ZrCuSi2 in P4/nmm, r2SCAN structure
functional: LAK
specific Sharvin conductance, (001) plane: 0.373 ×10¹⁵ S/m²
specific Sharvin conductance, (100) plane: 0.547 ×10¹⁵ S/m²
specific Sharvin conductance, (110) plane: 0.502 ×10¹⁵ S/m²
specific Sharvin conductance, (101) plane: 0.538 ×10¹⁵ S/m²
specific Sharvin conductance, (111) plane: 0.503 ×10¹⁵ S/m²

Mo(CH3C(CH2)(CH3)N)((CH3)3CN)(N(CH3)2)2 adsorbed on Mo(321)
functional: rev-vdW-DF2
remark: this method missed its lab check; some starts fell apart, so it may be short-lived
ΔE$_{f}$ [Mo(s), CH$_{4}$(g), NH$_{3}$(g), H$_{2}$(g) reference]: 5.47 eV

wurtzite GaN with B on 4.17% of the cation sites, (0001) film at -1% biaxial strain, one quasi-random Ga46B2N48 cell, single domain
functional: r2SCAN+rVV10
remark: this method missed its lab check
effective thin-film piezoelectric coefficient d$_{33}$,f (substrate-clamped, along the surface normal): 1.42 pm/V

an isolated pair of neutral Fe and Kr atoms, lowest electronic state found, head-on collision, by centre-of-mass energy
functional: scalar-relativistic ωB97M-V
remark: not checked against measurements
minimum approach distance at an energy of 1 eV: 2.315 Å
minimum approach distance at an energy of 3 eV: 1.928 Å
minimum approach distance at an energy of 10 eV: 1.595 Å
minimum approach distance at an energy of 30 eV: 1.314 Å
minimum approach distance at an energy of 100 eV: 1.030 Å
minimum approach distance at an energy of 300 eV: 0.801 Å

amorphous HfO$_{2}$ with 6.7 OH per 100 Å² of surface, reaction O-H* + Ru(PhEt)(Et-chd) → O-Ru(PhEt)(Et-chd·H)* (Ru(PhEt)(Et-chd) = (1-ethyl-1,4-cyclohexadiene)(ethylbenzene)ruthenium), surface cell area 1.19 nm², p = 10 Pa
functional: transition-state theory on r2SCAN+rVV10
remark: this method missed its lab check on sticking probabilities; a lower path may exist; a structure isn't fully relaxed; crowded by its periodic images; one patch of a glass that a learned potential made
Arrhenius parameter E$_{a}$ for the rate constant from the adsorbed state at 250 °C: 1.38 eV
log10 of the frequency factor for reaction of the adsorbed molecule in s⁻¹ at 250 °C: 12.2
log10 of the rate constant from the adsorbed state in s⁻¹ at 250 °C: -1.0
common logarithm of the rate coefficient for the reverse process (per second) at 250 °C: 4.6
log10 of the one-way (forward) rate per site in s⁻¹ at 250 °C, with no reverse reaction: -3.5

diamond cubic Si in Fd-3m, As on Si's site next to a vacancy of Si, charge +1, atom: As with 3 Si at 2.41 Å, part of the defect
functional: HSE06 ΔSCF on r2SCAN geometries
remark: such values missed their lab check; one k-point can split like atoms by about 0.3 eV
As 3d core-level shift with respect to As_Si in the +1 charge state: -1.05 eV

SnO$_{2}$ (P42/mnm) doped on the Sn site at an atomic ratio W/(W + Sn) = 2.08% (5.7×10²⁰ cm⁻³), neutral dopants in a periodic supercell, undoped r2SCAN lattice parameters, without SOC
functional: TASK on r2SCAN geometries
remark: not checked against measurements; dopant states pin the Fermi level, so the carrier count is an estimate
rigid-band E$_{F}$ − E$_{CBM}$ of the pure host at equal electron concentration: 0.723 eV
D(E$_{F}$) for rigid bands of the pure host at matched electron density: 1.1e+21 per eV per cm³

CH$_{2}$CHCHCH adsorbed on the Rh(111) surface
functional: rev-vdW-DF2
d$_{min}$(C–Rh), adsorbate C to surface Rh: 2.03 Å
intra-adsorbate C–H bond length: 1.10 Å
maximum C-C bond length within the adsorbate: 1.46 Å

cubic Co1 Si1 in P2$_{1}$3, freestanding 0.43-nm-diameter nanowire oriented along the [100] direction, 6 atoms per unit cell, composition Co$_{3}$Si$_{3}$
functional: RPBE on rescaled r2SCAN geometries
remark: partly reconstructed from the ideal cut; functionals differ widely on its moments
max. site magnetic moment: 1.03 μB
lowest signed atom-resolved magnetic moment (positive along the largest moment): -0.89 μB
net magnetic moment per 6-atom cell (sum of atomic moments): 0.95 μB

gaseous SnOBr, name: bromooxotin
functional: ωB97M-V//ωB97X-D3(BJ)
bromine 4p content of the orbital vacated by vertical electron removal: 29 %
oxygen 2p content of the orbital vacated by vertical electron removal: 26 %
tin 5s content of the orbital vacated by vertical electron removal: 24 %
tin 5p content of the orbital vacated by vertical electron removal: 19 %
rms radius of the hole orbital for vertical ionization: 2.1 Å

tetragonal Al1 Ti1 in P4/mmm, unsupported 0.23-nm-thick nanosheet with (111) faces, made, hkl and uvw in the 4-atom cell basis, number of atomic layers = 1, temperature 300 K, transport direction [11$\bar{2}$]
functional: PBEsol on rescaled r2SCAN geometries
remark: not checked against measurements
ballistic-limit G/W (chemical potential shift Δμ = -0.2 eV): 2.77 G₀/nm
ballistic-limit G/W (chemical potential shift Δμ = -0.1 eV): 2.34 G₀/nm
ballistic-limit G/W (chemical potential shift Δμ = +0.1 eV): 2.83 G₀/nm
ballistic-limit G/W (chemical potential shift Δμ = +0.2 eV): 3.13 G₀/nm

CH$_{3}$NC(CH$_{3}$)NC adsorbed on the Ru(10$\bar{1}$5) surface
functional: rev-vdW-DF2
sum of net atomic Bader charges over the adsorbate: -0.84 e
adsorption-induced work function shift Δφ for a surface area of 1.35 nm² per adsorbate: -0.60 eV
ω$_{max}$ of the adsorbate (harmonic): 3041 cm⁻¹

bare Cu2O(111), ordered monolayer of the alcohol C12H26O (R-OH → RO* + H*, R = dodecyl, H* on a surface anion), 3.23 molecules per nm², 1 per cell
functional: rev-vdW-DF2
remark: not checked against measurements; a non-stoichiometric surface may be more stable; protons moved, so the layer isn't quite the equation's product; includes a rearrangement of the surface
average reaction energy per adsorbate (uncoated surface and gas as reference, negative = favourable): -2.07 eV
grafting energy per unit area from the vapour onto the ungrafted surface (negative = favourable): -6.7 eV/nm²

dissociative attachment process e + MoF$_{3}$Cl$_{2}$ → F + MoF$_{2}$Cl$_{2}$⁻ in the gas phase
functional: CCSD(T)//ωB97X-D3(BJ)
remark: not checked against measurements; a large triples correction
reaction threshold energy from thermochemistry at 0 K: 1.04 eV

oxygen vacancy in amorphous mixed Ga–Zn oxide, metal ratio Ga:Zn = 2:1
functional: DFT-HSE06
remark: a learned potential made the glass; not checked against measurements
σ over sites of the lowest single-hop barrier for vacancy migration, charge +2: 0.53 eV

polar o-Hf$_{0.5}$Zr$_{0.5}$O$_{2}$ with 6.25% of the cations replaced by Sc and 1.56% of the O sites left vacant as compensation, film orientation (111), 0% biaxial strain, Hf$_{15}$Zr$_{15}$Sc$_{2}$O$_{63}$ simulation cell, one quasi-random structure
functional: DFT (LDA)
remark: not checked against measurements
average low-frequency dielectric constant at constant strain: 22.7
out-of-plane static relative permittivity of the film, strain-clamped: 22.4
mean optical dielectric constant: 5.28
static k value along the long a-axis at fixed strain: 19.9
strain-clamped static dielectric constant ε$_{bb}$: 24.2
ε$_{cc}$(0) at fixed strain, c being the polar axis: 23.9

Na2CdSn in P63/mmc, r2SCAN structure
functional: LAK + Boltzmann transport with a constant mean free path
remark: not checked against measurements; its Fermi surface is small, so slight doping could change this greatly
transverse orbital magnetoresistance Δρ/ρ at Bλ = 100 T nm (averaged over three axes): 8.3 %
transverse orbital magnetoresistance Δρ/ρ at Bλ = 1000 T nm (averaged over three axes): 230 %
orbital magnetoresistance with field parallel to current (average of three axes, B times mean free path = 100 T nm): 0.28 %
orbital magnetoresistance with field parallel to current (average of three axes, B times mean free path = 1000 T nm): 4.0 %

Si–Si bond rupture in aqueous medium with F⁻ as the etching species (silicon represented by the cluster Si(OH)F$_{2}$–SiH$_{3}$), 3 additional explicit water molecules, 1 M etchant, associative mechanism
functional: PBE0-D3(BJ)/SMD//B3LYP-D4
remark: this method missed its lab check; in ωB97M-V/SMD it lies below a neighboring minimum, so is no barrier from that side
ΔG of TS1 for Si-F bond formation at 25 °C with respect to the separate reactants: 18.4 kJ/mol

clean (100)-oriented TiN surface, Si atom (bonded to H and 3 N, and to N of the surface) of intact adsorbed SiH(NMe2)3, areal coverage of 0.86 per square nanometer
functional: RPBE ΔSCF on r2SCAN+rVV10 geometries
remark: not checked against measurements; the hole is probably overscreened in this small cell
core-level Si 2p3/2 binding-energy shift (relative to Si bonded to H and 3 N in gaseous SiH(NMe2)3, after adding the adsorbate-free surface's work function): -1.27 eV

hexagonal Ge1 Ni2 in P6$_{3}$/mmc, geometry optimized at the r²SCAN level
functional: LAK + Boltzmann transport with a constant mean free path
remark: the same calculation in r2SCAN missed its lab check; the lattice has imaginary phonons at 295 K in one or more functionals
apparent carrier concentration from the magnitude of the mean Hall coefficient at 295 K: 8.63 ×10²² cm⁻³
μ$_{H}$(295 K) per nm of mean free path: 0.847 cm2/V·s

In-Zn-O in the amorphous phase (In:Zn at. ratio 1:3), Zn atom (bonded to 4 O at 1.93 to 2.03 Å), defect-free, melt-quenched sample 3
functional: LAK on r2SCAN geometries
remark: such values missed their lab check; a learned potential made the glass
⁶⁷Zn NMR quadrupolar coupling parameter C_Q: 16.3 MHz

amorphous InGaZnO4 with 6.9 OH per nm², Cl atom (bonded to Ga of the surface; accepting an H bond from O) of reacted TaCl5 (split into Cl4Ta (on In and O) and Cl (on Ga)), coverage 0.86 per nm²
functional: HSE06 ΔSCF on r2SCAN+rVV10 geometries
remark: its lab check passed, but had no case like this; one small patch, and a learned potential made the glass; the surface is metastable, as it has a lower form; other products may be lower
Cl 2p3/2 XPS peak position on a binding-energy scale zeroed at the adsorbate-free surface's vacuum level and calibrated with one measured line: 202.88 eV

cubic Pt in Fm$\bar{3}$m, substitutional Zn dopant (ZnPt)
functional: DFT-PBEsol
remark: this method missed its lab check
Ω$_{rel}$: -1.8 Å³
formation energy sensitivity to equibiaxial tensile strain in the (111) plane, ∂E$_{form}$/∂ε: 25 meV/%
slope of defect formation energy vs. axial tensile strain, uniaxial stress in the [100] direction: 6 meV/%

a-In–Ga–Zn–O with cation ratio In:Ga:Zn = 2:1:1, Zn atom (bonded to 4 O; to 5 O without the defect; 2.22 Å from the defect) at an O vacancy (charge 0; the missing O was bonded to 2 In, 1 Ga and 1 Zn; nearest metals Ga at 1.7 Å, In at 2.0 Å, In at 2.2 Å, Zn at 2.2 Å and Zn at 3.1 Å)
functional: LAK on r2SCAN geometries
remark: such values missed their lab check; a learned potential made the glass; it may ionize in a larger cell
⁶⁷Zn NMR quadrupolar coupling parameter C_Q: 19.5 MHz